Simulation summary

* NbV₂Ga₄ [I4/mmm, #139]: DFT (r2SCAN) occupation n_4p per Ga atom 2.3, E_F-referenced center of mass of the occupied Ga 4p partial DOS -3.90 eV
* Tl₂TeSe₄ [C2/m, #12]: r²SCAN+rVV10 occupation n_6s per Tl atom 1.9, occupied Tl 6s band centre relative to the VBM -4.76 eV, occupation n_6p per Tl atom 1.0, occupation n_5s per Te atom 1.9, occupied Te 5s band centre relative to the VBM -10.93 eV, occupation n_5p per Te atom 3.7
* ScHfMo₄ [F4̄3m, #216]: DFT (r2SCAN) occupation n_3d per Sc atom 1.7, E_F-referenced center of mass of the occupied Sc 3d partial DOS -1.31 eV, occupation n_5d per Hf atom 2.9, E_F-referenced center of mass of the occupied Hf 5d partial DOS -1.47 eV, occupation n_4d per Mo atom 5.3, E_F-referenced center of mass of the occupied Mo 4d partial DOS -2.11 eV
* Mg2Rh3Ge [P-3m1]: DFT (r2SCAN) occupation n_4d per Rh atom 8.7, E_F-referenced center of mass of the occupied Rh 4d partial DOS -2.47 eV, occupation n_4s per Ge atom 1.4, E_F-referenced center of mass of the occupied Ge 4s partial DOS -9.68 eV, occupation n_4p per Ge atom 3.0, E_F-referenced center of mass of the occupied Ge 4p partial DOS -4.28 eV
* Ba4GeSeBr2 [P2/m]: r²SCAN+rVV10 occupation n_5p per Ba atom 6.0, E_F-referenced center of mass of the occupied Ba 5p partial DOS -14.22 eV, occupation n_4s per Ge atom 1.7, E_F-referenced center of mass of the occupied Ge 4s partial DOS -6.80 eV, occupation n_4p per Ge atom 4.5, E_F-referenced center of mass of the occupied Ge 4p partial DOS -0.57 eV
* LaPdSi2 [Cmcm]: DFT (r2SCAN) occupation n_5d per La atom 2.2, E_F-referenced center of mass of the occupied La 5d partial DOS -2.54 eV, occupation n_4f per La atom 0.2, E_F-referenced center of mass of the occupied La 4f partial DOS -1.84 eV, occupation n_4d per Pd atom 9.2, E_F-referenced center of mass of the occupied Pd 4d partial DOS -4.26 eV
* Mg4PdAg2Au [R-3m]: DFT (r2SCAN) occupation n_4d per Pd atom 9.7, E_F-referenced center of mass of the occupied Pd 4d partial DOS -3.02 eV, occupation n_4d per Ag atom 9.9, E_F-referenced center of mass of the occupied Ag 4d partial DOS -5.45 eV, occupation n_5d per Au atom 9.8, E_F-referenced center of mass of the occupied Au 5d partial DOS -5.07 eV
* TiNiRhCu [Pmmm, #47]: DFT (r2SCAN) occupation n_3d per Ti atom 2.9, E_F-referenced center of mass of the occupied Ti 3d partial DOS -3.21 eV, occupation n_3d per Ni atom 8.9, E_F-referenced center of mass of the occupied Ni 3d partial DOS -2.29 eV, occupation n_4d per Rh atom 8.4, E_F-referenced center of mass of the occupied Rh 4d partial DOS -3.55 eV